GeAsSe (P222₁, orthorhombic)
functional: r2SCAN+rVV10
ΔEf: -0.2 eV atom⁻¹

Ag₂BaSiTe₄ (I222, orthorhombic)
functional: the study of doping limits (r2SCAN, against HSE06's band edges)
depth of the n-type pinning level below the bottom of the conduction band: 0.72 eV

monoclinic HfO₂(111̄) (P2₁/c, monoclinic)
functional: r2SCAN meta-GGA
ΔE_ads(NH₃) at a metal/metalloid cation site: -1.22 eV

Sn₄Zr₁₁FeO₃₂ (P1, triclinic)
functional: r2SCAN meta-GGA
remark: the magnetic order is undecided
largest local moment: 3.11 Bohr magnetons
μ_0M_s: 0.08 T
energy gain of the FM state over the most stable alternative spin configuration: 0.0 meV per magnetic atom